Computed values

Within r²SCAN, AlRh$_3$Fe$_8$ [Imm2] is found to have a formation energy of -0.23 eV/atom. Within PBEsol, α-AgVO3 [C2/c] is found to have a formation energy of -1.68 eV/atom. AsSI [C2/m] was studied in r²SCAN+rVV10, where its formation energy equals -0.17 eV/atom. Cu$_2$SrBaAs$_2$ [P$\bar{3}$m1] was studied in r²SCAN, where its formation energy equals -0.92 eV/atom. RbCo2O4 [P21/m] was studied in r²SCAN, where its formation energy equals -1.45 eV/atom. Th3HgN [Pm-3m] was studied in r²SCAN, where its formation energy equals -0.75 eV/atom. Within r²SCAN, Hf$_2$Na$_2$As$_2$O [I4/mmm] is found to have a formation energy of -1.39 eV/atom. PtFe$_3$ [I4/mmm] was studied in r²SCAN, where its formation energy equals -0.18 eV/atom. RbBe3FeF9 [P-6] was studied in r²SCAN, where its formation energy equals -3.19 eV/atom. Within r²SCAN, FeMnYSi$_2$ [I$\bar{4}$m2] is found to have a formation energy of -0.61 eV/atom. Within r²SCANh, Li$_2$GeO$_3$ [Cmc2$_1$] is found to have a formation energy of -2.14 eV/atom. Within r²SCAN, CdNi$_4$Gd [F$\bar{4}$3m] is found to have a formation energy of -0.29 eV/atom. Within r²SCAN, BeCu$_3$PtGd [R3m] is found to have a formation energy of -0.38 eV/atom. Mg2Zr7Pt [P4mm] was studied in r²SCAN, where its formation energy equals -0.19 eV/atom. Within PBE, CuRu$_2$Mn$_6$ [I4/mmm] is found to have a formation energy of 0.09 eV/atom. Within r²SCAN, Mg4Pt3H2 [I4/mmm] is found to have a formation energy of -0.61 eV/atom.